First-principles data

MEAM (force field) predicts that a (001)-oriented MgAl₄ surface (C2/m, monoclinic) (18.7 Å film) has a surface energy of 0.80 J/m2. SevenNet-0 (machine-learned potential) predicts that a (10-10)-oriented Nb₂AlC MAX phase surface (8.1 Å film) has a surface energy of 2.62 J/m2. WC gives the (11-20) surface of InAl2AsSb2 (P3m1) (4.4 Å film) (remark: doubtful: it includes the strain energy of another functional's geometry) a surface energy of 0.45 J/m2. In experiments on Bi (phase not stated), the mean surface energy is 0.55 J/m² (523 K). DFT (PBEsol) predicts that a (11-20)-oriented rhombohedral Bi surface (11.5 Å film) (remark: doubtful: it includes the strain energy of another functional's geometry) has a surface energy of 0.43 J/m2. EAM (force field) predicts that the (110) surface of Fe2PtNi (Pmmm) (6.3 Å film) has a surface energy of 2.13 J/m2. DFT (PBE) gives a (11-20)-oriented InAlAsSb surface (P3m1, trigonal) (8.6 Å film) a surface energy of 0.42 J/m2. DFT (PBE) predicts that the (100) surface of YCuCoP2 (I-4m2) (5.8 Å film) has a surface energy of 1.44 J/m2. DFT-LDA gives a (11-20)-oriented LiIr surface (P-6m2, hexagonal) (5.3 Å film) a surface energy of 2.59 J/m2. EAM (force field) predicts that a (11-20)-oriented AlZr surface (P-6m2, hexagonal) (7.7 Å film) has a surface energy of 1.32 J/m2. r2SCAN+D3(BJ) predicts that the (11-20) surface of MgGeN2 (P3m1) (9.7 Å film) has a surface energy of 1.43 J/m2. When TiO2 (rutile, P42/mnm) is measured, the mean surface energy is 2.2 J/m² (anhydrous surface). Buckingham (force field) gives the (100) surface of TiO2-II (Pbcn) (4.5 Å film) a surface energy of 2.42 J/m2. WC gives a (001)-oriented Co₂NiSi₆ surface (Immm, orthorhombic) (5.6 Å film) (remark: doubtful: it includes the strain energy of another functional's geometry) a surface energy of 1.98 J/m2. rev-vdW-DF2 predicts that the (001) surface of MoPt2-type VPt2 (Immm) (8.4 Å film) has a surface energy of 2.63 J/m2. r2SCAN+D4 predicts that the (100) surface of InAl2Sb3 (I-4m2) (6.7 Å film) (remark: doubtful: it includes the strain energy of another functional's geometry) has a surface energy of 0.68 J/m2. DFT (PBE) gives a (11-20)-oriented Ag₂LiCl₂Br surface (P3m1, trigonal) (7.7 Å film) (remark: doubtful: it includes the strain energy of another functional's geometry) a surface energy of 0.13 J/m2. DFT (PBEsol) gives a (11-20)-oriented WMoN₂ surface (P3m1, trigonal) (8.7 Å film) a surface energy of 1.53 J/m2.